First-principles data

Task: estimate the optB88-vdW//rev-vdW-DF2 result for CHC adsorbed on Al/Cu-terminated θ-CuAl2(101) (remark: the same calculation in rev-vdW-DF2 missed its lab check).
Answer: formation energy with CH₄(g) and H₂(g) as reference states 3.37 eV

Q: What does rev-vdW-DF2//r2SCAN+rVV10 give for the reaction CH3(g) + H* → CH4(g) (abstraction by a radical) at a surface Ge atom next to Ge on H-covered Si(001)-2×1 (2.36 nm² cell) (remark: not checked against measurements)?
A: The reactant Ead (negative for exothermic adsorption) is -0.14 eV, the ΔE from infinitely separated reactants to infinitely separated products is -1.62 eV, the ΔE (separated reactants → adsorbed products, before desorption) is -1.75 eV and the energy of desorption of the volatile reaction product is 0.13 eV.

Task: estimate the r2SCAN+rVV10 result for the reaction W-O + HCl → W-Cl + H-O of one molecule with one W-O bond in WO₃ (amorphous) (at one typical W–O bond of length 1.69 Å, with 5 O on the attacked W and 1 W on the leaving O) (remark: a learned potential made the glass; its cells are open ones, with large voids).
Answer: zero-point energy correction to the pre-reaction complex energy (relative to the free gas and the empty glass) 0.06 eV

Q: What does CCSD(T)//ωB97X-D3(BJ) give for gaseous CuCl(PMe3) (name: chloro(trimethylphosphine)copper) (remark: not checked against measurements)?
A: The ionization energy without geometry relaxation is 9.11 eV and the adiabatic ionization energy is 8.83 eV.

Q: What does r2SCAN+rVV10 give for the band of the symmetric C-H stretch of CH3 bonded to N (2 modes per cell) at the reacting site after the step O-SiMe3* + Sn(NMe2)4 → O-Sn(NMe2)3* + SiMe3(NMe2) (earlier: SiMe3(NMe2) binds at O-H and loses NMe2 as HNMe2) on low-cristobalite SiO₂(101) (single-silanol coverage: 4.9 nm⁻²) (simulation cell of 1.6 nm²) (remark: such values missed their lab check in r2SCAN+rVV10; the product may have lower forms)?
A: The intensity-weighted mean harmonic frequency is 2972 cm⁻¹, the ν_anh (Morse estimate) is 2814 cm⁻¹ and the harmonic frequency ω of the deuterated analog (D for H) is 2152 cm⁻¹.

Q: What does harmonic transition-state theory on rev-vdW-DF2 give for loss of one H from SiHOC(CH₃)(CHC(CH₃)(O))* to form SiOC(CH₃)(CHC(CH₃)(O))* and H* on mixed Co/Si-terminated CoSi₂(110) (remark: this method missed its lab check on barriers)?
A: The log₁₀ of the forward rate constant kf (s⁻¹) at 200 °C is 8.8, the log₁₀ of the forward rate constant kf (s⁻¹) at 300 °C is 9.6, the log₁₀ of the forward rate constant kf (s⁻¹) at 400 °C is 10.2 and the log10 kb (s⁻¹ per site, unit coverages) at 300 °C is 11.6.

Q: What does r²SCAN give for an O atom (bonded to 3 Ga; 3.63 Å from the defect) at interstitial H (charge -1; as a hydroxyl; nearest metals Ga at 2.3 Å, Ga at 2.5 Å, Ga at 2.6 Å, Ga at 2.7 Å and Ga at 2.7 Å) in amorphous In-Ga oxide (In:Ga = 1:5) (remark: such values missed their lab check; a learned potential made the glass; metals trap two of the electrons, and in HSE06 such forms are almost never as stable as charge +1; includes a lasting rearrangement of the glass)?
A: The ¹⁷O C_Q is 7.01 MHz and the asymmetry parameter η of the electric field gradient tensor is 0.15.

Task: estimate the DD-PBE0 on HSE06 geometries result for a Cl-on-O substitution neighboring a Zn-on-Ga substitution in β-Ga₂O₃ (charge +1, spin 1/2, on the Ga site with 4 O at a mean 1.84 Å and the O site with 3 Ga at a mean 1.91 Å, about C1 symmetry, nucleus: Ga with 4 O at 1.82 to 1.88 Å, 3.12 Å from the atom with the most spin) (remark: the isotropic part lacks core polarization).
Answer: A_iso(⁶⁹Ga) -31.9 MHz and ⁶⁹Ga anisotropic hyperfine parameter b (A∥ = a + 2b) 0.71 MHz

Q: What does r2SCAN+rVV10 give for the Ir(001)/P4mm-PbZr₀.₅Ti₀.₅O₃(001)/Ir(001) junction in short circuit (16 cation planes thick, ending in (Zr,Ti)O2 below and PbO above, ordered alloy, fcc Ir strained to fit the film, abrupt single-domain model, polarized toward the top interface, at the interface that the polarization points toward) (remark: not checked against measurements)?
A: The areal density of Pb(film)–Ir(electrode) contacts is 6.3 per nm², the smallest interatomic separation between film-side Pb and electrode-side Ir is 2.71 Å and the average Pb(film)–Ir(electrode) contact distance is 2.71 Å.

Task: estimate the r2SCAN + defect scattering theory result for the C interstitial neighboring a vacancy on the Ru sublattice in Ru₂Si in Pnma (vacancy on the 4c Ru site whose nearest neighbor is Si at 2.44 Å, in a hole beside the vacant site) (remark: not checked against measurements; only metastable, as the same atoms are lower as a pair).
Answer: direction-averaged residual resistivity per atomic percent in the dilute limit 62.2 μΩ cm per at.%, dρ_0,a/dc (c → 0) 86.3 μΩ cm per at.%, Δρ0,b/c in the dilute limit 35.2 μΩ cm per at.% and dilute-limit defect resistivity per at.% for current along c 65.1 μΩ cm per at.%

Q: What does harmonic transition-state theory on RPBE//rev-vdW-DF2 give for the decomposition of surface-bound CH₃CH₂OH to surface-bound CH₃CH₂O and H on Ru(0001) with 9.8 coadsorbed CO per nm² (A = 1.02 nm²) (remark: the barrier may be too high, as the path starts above the reactants' lowest state; any barrier to entering the layer is left out)?
A: The log10 of the reactive sticking coefficient at 300 °C, neglecting site blocking by the layer is -15.9.

Task: estimate the transition-state theory on PBEsol result for a single iridium adatom at a close-packed step of V(110) (remark: the same calculation in r2SCAN+rVV10 missed its lab check on barriers).
Answer: hopping rate per path for step descent at 25 °C 1.1e-17 s⁻¹, hopping rate per path for step descent at 100 °C 7.7e-12 s⁻¹, hopping rate per path for step descent at 250 °C 3.6e-05 s⁻¹ and hopping rate per path for step descent at 400 °C 0.18 s⁻¹

Q: What does r2SCAN on HSE06 geometries give for interstitial Ag in beta-Si3N4 in P63/m (charge 0, spin 1/2, about C3h symmetry, nucleus: N with 3 Si at 1.73 to 1.74 Å, 5.23 Å from the atom with the most spin, mean of 3 alike)?
A: The ¹⁴N nuclear quadrupole coupling constant is -2.31 MHz and the Voronoi spin population of the atom is 0.002 electrons.

Task: estimate the harmonic transition-state theory on r2SCAN+rVV10//rev-vdW-DF2 result for Rh–CH₂CHCH bond cleavage in adsorbed Rh(CH₂CHCH), giving Rh* + CH₂CHCH*, on Rh(100) (remark: the same calculation in rev-vdW-DF2 missed its lab check on barriers).
Answer: log₁₀ of the forward rate constant kf (s⁻¹) at 200 °C 10.2, log₁₀ of the forward rate constant kf (s⁻¹) at 300 °C 10.7, log₁₀ of the forward rate constant kf (s⁻¹) at 400 °C 11.0 and log10 kb (s⁻¹ per site, unit coverages) at 300 °C 9.2

Task: estimate the ωB97M-V/SMD//B3LYP-D4 with no outer waters result for the aqueous conversion of [Sc(C2H4NO2)2(H2O)3]⁺ (capped octahedral, singlet, ligand bound by 2 amine N and 2 carboxyl O) to [Sc(C2H4NO2)(C2H5NO2)(OH)(H2O)2]⁺ (pentagonal bipyramidal, singlet, ligand bound by 1 amine N and 3 carboxyl O, protonated at amine N) (balanced by liquid water; ligand, in any protonation state: glycinate) (remark: not checked against measurements).
Answer: standard ΔG at 25 °C 1.4 kJ mol⁻¹

Q: What does HISS give for a Si vacancy with 2 added H atoms near the Si₄O₅N₂/Si(001) interface (1.0 Å on the silicon side of interface no. 1) (remark: one site in one model; includes a wider rearrangement of the stack; not checked against measurements)?
A: The passivation reaction energy ΔEr (products minus reactants, H₂ molecules as the atom reservoir, EF at mid-gap of Si) is -2.26 eV.